DFT results

Q: What does hybrid DFT (HSE06) give for Ni3P (space group Cmcm) (remark: doubtful: it includes the strain energy of another functional's geometry)?
A: The ΔE_f is -0.46 eV per atom.
As measured, Ni3P (I-4) has a formation enthalpy of -52.57 kcal/mol, or -0.5699 eV/atom (298 K).

Q: What does DFT (r2SCAN) give for Li4Na2O12W3 (space group P-1)?
A: The ΔE_f is -2.37 eV per atom.

Task: estimate the rVV10 result for PdPt2Se3Te3 (space group P31m).
Answer: ΔE_f -0.32 eV per atom

Task: estimate the r2SCAN+SOC result for an ultrathin sheet of S3TeW2 (space group C2/m) (1 layer) (remark: doubtful: it includes the strain energy of another functional's geometry).
Answer: ΔE_f -0.65 eV per atom

Task: estimate the DFT (r2SCAN) result for AgLaNiSi2 (space group P4/nmm).
Answer: ΔE_f -0.65 eV per atom

Q: What does TM give for InSiTe3 (space group C2/m) (remark: doubtful: it includes the strain energy of another functional's geometry)?
A: The ΔE_f is -0.24 eV per atom.

Task: estimate the r2SCAN+SOC result for I5In4Rb (space group I4/m).
Answer: ΔE_f -0.85 eV per atom

Task: estimate the DFT (r2SCAN) result for AlAs2Ga2InSb2 (space group C2/m).
Answer: ΔE_f -0.13 eV per atom

Task: estimate the MACE-MPA-0+D3(BJ) (machine-learned potential) result for Cd3InGaO6 (space group R3m).
Answer: ΔE_f -1.49 eV per atom

Task: estimate the HSE06+D3(BJ) result for a sheet of ScHf3Te8 (space group C2/m) (1 layer) (remark: doubtful: it includes the strain energy of another functional's geometry).
Answer: ΔE_f -0.81 eV per atom

Task: estimate the DFT (r2SCAN) result for C5Mo4Ta2 (space group P1).
Answer: ΔE_f -0.28 eV per atom

Q: What does MACE-MPA-0 (machine-learned potential) give for CaGeZn (space group P-6m2)?
A: The ΔE_f is -0.52 eV per atom.

Q: What does BLYP give for InS4Sc8 (space group I4/m) (remark: doubtful: it includes the strain energy of another functional's geometry)?
A: The ΔE_f is -1.21 eV per atom.

Task: estimate the DFT-LDA result for Cd4HgO5 (space group C2/m) (remark: doubtful: it includes the strain energy of another functional's geometry).
Answer: ΔE_f -0.99 eV per atom

Q: What does hybrid DFT (HSE06) give for PdNb2Te4Se2 (space group Cm) (remark: doubtful: it includes the strain energy of another functional's geometry)?
A: The ΔE_f is -0.63 eV per atom.

Q: What does MACE-MPA-0 (machine-learned potential) give for Zr3Ni4Ge4 (space group Immm)?
A: The ΔE_f is -0.72 eV per atom.